First-principles data

Formula	Symmetry	System	experiment	Method	Remark	Surface energy [J/m²]
(1 1 0)-oriented NiZnAl4 surface	I4/mcm	no spin	-	r²SCAN	-	1.18
(1 0 0)-oriented Ga-I surface	-	-	Ga (Cmce): mean surface energy = 0.77 J/m² (293 K)	r²SCAN+rVV10	-	0.76
(1 2 0)-oriented YHg8Cd7O16 surface	C2/m	-	-	r²SCAN	-	0.45
(2 0 1)-oriented CaBe8Cd7Sn16P32 surface	P-4	-	-	r²SCAN	may be polar	0.83
La8Ir24ZnGa15	Cmm2	(021) surface	-	r²SCAN	-	1.75
Pd2PtCd	Cmmm	(021) surface	-	r²SCAN	-	1.33
(4 0 -1)-oriented YMn8Fe4 surface	Cm	-	-	r²SCAN	-	2.03
(0 1 0)-oriented Fe2Co5Sn surface	Pbam	-	-	r²SCAN	-	1.47
(1 0 0)-oriented Sr3Zr2O7 surface	I4/mmm	-	-	r²SCAN	-	1.06
(0 1 0)-oriented GeTe3 surface	Pmm2	-	-	r²SCAN+rVV10	-	0.27
Ti4NiAl11	P4mm	(113) surface	-	r²SCAN	-	1.59
Ni2MnGa	Fm-3m	(211) surface	-	r²SCAN	-	1.94
(1 1 1)-oriented Cu5S4 surface	I-42m	-	-	r²SCAN	-	0.54
(1 0 0)-oriented antiperovskite Nd3InN surface	-	-	-	r²SCAN	-	1.04
PbSn3	P-4m2	(001) surface	-	r²SCAN+rVV10	-	0.61
(1 0 0)-oriented Nd7DySe8 surface	Fm-3m	-	-	r²SCAN+rVV10	-	0.75
(1 0 0)-oriented NbGe surface	P213	-	-	r²SCAN	-	1.78
Pd5Te	C2/m	(111) surface	-	r²SCAN	-	1.19
(0 1 1)-oriented PbCuO2 surface	Imma	-	-	r²SCAN	-	0.71
(0 1 1)-oriented Co2NiGe2 surface	Pmma	-	-	r²SCAN	-	1.67
Dy3Cu2Ga3	Cmcm	(001) surface	-	r²SCAN	-	1.25
(10-14)-oriented Pt9Ag17Si surface	R3m	-	-	r²SCAN	-	1.28
monoclinic FeAsO4	P21/c	(10-2) surface	-	r²SCAN+U	-	0.77
(01-15)-oriented NdIr3 surface	R-3m	-	-	r²SCAN	-	2.06